[DFT (r2SCAN)] orthorhombic Ba8RhPdPt2 (space group Cmmm): average Bader volume per Ba atom = 41.1 Å^3, average Bader volume per Rh atom = 47.1 Å^3, average Bader volume per Pd atom = 47.5 Å^3, average Bader volume per Pt atom = 47.5 Å^3
[DFT (r2SCAN)] Co3Sn2 (space group R-3m): average Bader volume per Co atom = 12.6 Å^3, average Bader volume per Sn atom = 20.5 Å^3
[DFT (r2SCAN)] TiSnGeO6 (space group P-31c): average Bader volume per Ti atom = 6.7 Å^3, average Bader volume per Sn atom = 10.1 Å^3, average Bader volume per Ge atom = 5.9 Å^3, average Bader volume per O atom = 11.9 Å^3
[r²SCAN+U] CaMnO3 (space group R-3): average Bader volume per Ca atom = 11.5 Å^3, average Bader volume per Mn atom = 6.9 Å^3, average Bader volume per O atom = 13.1 Å^3
[r²SCAN+rVV10] monoclinic SnTeSe4 (space group C2/m): average Bader volume per Sn atom = 17.0 Å^3, average Bader volume per Te atom = 21.8 Å^3, average Bader volume per Se atom = 31.0 Å^3
[DFT (r2SCAN)] cubic Eu2Ir2O7 (space group Fd-3m): average Bader volume per Eu atom = 14.9 Å^3, average Bader volume per Ir atom = 12.3 Å^3, average Bader volume per O atom = 11.7 Å^3
[DFT (r2SCAN)] PaNp2S6 (space group Immm): average Bader volume per Pa atom = 18.5 Å^3, average Bader volume per Np atom = 19.3 Å^3, average Bader volume per S atom = 25.2 Å^3
[r²SCAN+rVV10] monoclinic Rb2Ga2Sb2Se (space group C2/m): average Bader volume per Rb atom = 30.1 Å^3, average Bader volume per Ga atom = 19.5 Å^3, average Bader volume per Sb atom = 47.5 Å^3, average Bader volume per Se atom = 36.4 Å^3